Task: estimate the HSE06 result for Rb3GdBr6 (space group C2).
Answer: calculated minimum direct energy gap 5.62 eV

Q: What does r2SCAN give for tetragonal PS3Sc4 (space group I4/mmm, #139)?
A: The shear modulus μ is 66 GPa and the Young modulus is 163 GPa.

Q: What does r²SCAN, against HSE06's band edges give for a Mn substitutional on Si (Mn_Si) in 6H-carborundum (space group P6_3mc, #186)?
A: The donor ionization energy ΔED from the conduction band edge is 1.43 eV, the acceptor charge transition level referenced to the VBM is 1.96 eV and the energy separation between the deepest defect level and the nearest band edge is 1.43 eV.

Task: estimate the r²SCAN+rVV10 result for SrZr(BO3)2 (space group R-3) (remark: with most of the surface rearranged).
Answer: elongation ratio of the Wulff shape 1, largest {hkl} Wulff area fraction 66 %, weighted surface energy γ̄ (Wulff shape) 0.92 J m⁻², energy of formation for a particle 5 nanometres in size -3.118 eV per atom and ECS sphericity 0.90

Task: estimate the r²SCAN+U result for interstitial H in Y2Ru2O7 (space group Fd-3m).
Answer: binding energy Eb of one inserted H atom -0.49 eV, lattice volume expansion due to a single hydrogen interstitial 5.2 Å^3 and change in the cell's net magnetic moment due to a single hydrogen interstitial 1 μB

Q: What does HSE06 give for InGaSnO5 (space group P2/m)?
A: The total magnetic moment per atom is 0.00 Bohr magnetons per atom.

Task: estimate the r²SCAN+U result for orthorhombic Co2MgMn2O8 (space group Imm2, #44).
Answer: ρ_calc 4.77 g/cm³ and decomposition energy (negative if stable) 31 meV/atom

Q: What does r2SCAN give for orthorhombic AsIn4P3 (space group Amm2, #38) (gap: HSE06, wavelength: 589, thickness: 500)?
A: The calculated Kane energy at the minimum direct band gap is 8.55 eV.

Task: estimate the r²SCAN+rVV10 result for the (001) face of orthorhombic Mg2N3Nb (space group Cmcm, #63).
Answer: surface energy σ 1.14 J m⁻²

Q: What does a calculation of effective masses (r²SCAN on HSE06's structure, without spin-orbit coupling) give for In2HfS3 (space group P21/m)?
A: The m*_DOS,e is 0.78 m0, the hole density-of-states effective mass is 0.58 m0, the direction-averaged hole mass is 0.36 m0, the smallest splitting between the lowest and next conduction bands near the conduction band minimum is 0.00 eV, the m*e along the lightest axis is 0.19 m0 and the largest principal value of the conduction-band effective mass tensor is 1.25 m0.

Q: What does r2SCAN give for the (001) face of tetragonal AgSc2Zr (space group P4/mmm, #123)?
A: The surface energy σ is 1.20 J m⁻².

Q: What does r²SCAN+rVV10 give for orthorhombic In4P3Sb (space group Amm2, #38)?
A: The formation energy is -0.27 eV per atom.

Task: estimate the HSE06 result for monoclinic yttrium disulfide (space group P2_1/c, #14).
Answer: calculated minimum direct energy gap 1.99 eV and calculated band gap with SOC 1.13 eV

Task: estimate the HSEsol result for triclinic Cd8Mg3SnTe12 (space group P1, #1).
Answer: calculated band gap with SOC 1.00 eV, ρ_calc 5.27 g/cm³ and decomposition energy (negative if stable) 45 meV/atom

Task: estimate the r2SCAN result for orthorhombic GeMnPd (space group Pnma, #62).
Answer: ρ_calc 8.38 g/cm³, decomposition energy (negative if stable) 21 meV/atom, cohesive energy (E_coh) 4.12 eV per atom and total density of states (TDOS) at EF 0.46 per eV per atom

Experimentally, KTaO3 (Pm-3m) has a band gap of 3.5 eV (perovskite).
Task: estimate the DD-RSH-CAM with spin-orbit coupling result for cubic potassium tantalum oxide.
Answer: calculated energy band gap 4.43 eV